crystal & system & functional & pre-recoil average Bader net charge of the fluorine atoms bonded to it [e] & pre-recoil average Bader net charge of the molybdenum atoms bonded to it [e] \\
\hline
initially adsorbate-free Mo(110) slab with F added at an areal density of 7.2 nm⁻² & recoil ejection of MoF from the surface, kick along the outward normal to the entire MoF group with the ligands it shares with neighbours, 10 Mo–Mo, 1 Mo–F and 2 F–Mo surface bonds, Mo 1.40 Å beneath the top atom, cell area 0.84 nm², 0 K & DFT-r2SCAN & -0.72 & 0.18 \\